DFT results

Task: estimate the r2SCAN meta-GGA result for NiRhGe2 in Pmn21.
Answer: energy of formation -0.42 eV per atom

Task: estimate the r2SCAN meta-GGA result for a neutral Ga monovacancy in GaAl3O6 in R3 (Ga-rich growth conditions).
Answer: defect formation energy 9.69 eV

Q: What does the study of a defect in HSE06 (with r²SCAN's lattice and size correction) give for a Ta-for-Hf substitution in BeAu2HfTe4 in P-42m?
A: The Ta's donor level below the conduction-band bottom, by HSE06 is 0.51 eV and the defect's deepest level by HSE06, from the nearer band edge is 0.51 eV.

Task: estimate the r²SCAN+rVV10 result for Tl8RuP7O16F16 in Amm2.
Answer: largest atomic moment 1.25 μB and magnetisation 0.04 T